DFT results

Cd incorporated on the In sublattice in beta-InSe (substitution level 1/16) was studied in SevenNet-l3i5+D3(BJ) (machine-learned potential), where its substitution energy equals 0.49 eV.
Fe incorporated on the Al sublattice in Ca2LaAlN (calcium lanthanum aluminum nitride) in P2/m (substitution level 1/6) was studied in r²SCAN, where its lattice constant a equals 4.918 Å, its lattice constant b equals 4.926 Å, its lattice constant c equals 5.046 Å, its mean distance from the doped site to its 12 nearest neighbours equals 3.534 Å and its change in volume per atom equals -0.259 %.
Within PBEsol, the (110) facet of Ca2NbN3 (calcium niobium nitride) in C2/c (10.8 Å thick layer) is found to have an electron affinity of 1.26 eV.
Within rev-vdW-DF2, a sheet of Nb2Te in P4/nmm (2 layers) is found to have a density of states within about 0.2 eV of the Fermi level of 0.724 states/eV per atom.
A neutral Ag interstitial in SrAgIn2Sn in I4mm (25-atom cell) was studied in r²SCAN, where its largest shift of a host atom equals 0.809 Å.
Hf4TiN4 (hafnium titanium nitride) in I4/m was studied in PET-MAD-S 1.6 (machine-learned potential), where its volume equals 12.4 Å³/atom.
Within TM, Sb incorporated on the S sublattice (site 2 of 3) in Cd3Mg2S3Te2 in Cm (substitution level 1/9) (remark: doubtful: it includes the strain energy of another functional's geometry) is found to have a substitution energy of 2.30 eV.
Pt2AuZn6 in C2/m was studied in HSE06 (remark: doubtful: it includes the strain energy of another functional's geometry), where its formation energy equals -0.42 eV/atom.
an ilmenite-type SnZnO3(0001) slab (14.0 Å thick layer) was studied in HSE06@PBE, where its electron affinity equals 4.54 eV.
Li2MgNi3H9 (lithium magnesium nickel hydride) in P-3m1 was studied in mBEEF, where its density of states within about 0.4 eV of the Fermi level equals 0.135 states/eV per atom.
The (0001) facet of Ta-W-Mo compound Ta3W4Mo2 in P-3m1 (16.5 Å thick layer) was studied in PBEsol+DMFT, where its largest lasting moment of a d shell in the paramagnet equals 0.075 μB, its largest instantaneous moment of a d shell equals 1.748 μB and its mass enhancement of the quasiparticles equals 1.019.
Sb incorporated on the Se sublattice (site 1 of 3) in Cd7Se3Te4 in R3m (substitution level 1/9) was studied in PBEsol (remark: doubtful: the moment doesn't fit the electron count, so bands are partly filled on this k-mesh), where its net spin moment of the cell equals 0.506 μB and its largest spin moment on one atom equals 0.083 μB.